First-principles data

Formula & Symmetry & Case & Method & Result \\
\hline
Ba3Al2Sn2 & Immm & neutral point defect V_{Al}, Al-rich regime & DFT (r2SCAN) & unrelaxed defect formation energy 1.62 eV \\
sulphotsumoite (Bi3Te2S) & - & neutral point defect V_{S}, S-rich regime & r2SCAN+rVV10 & unrelaxed defect formation energy 1.81 eV; net moment change 0.0 Bohr magnetons \\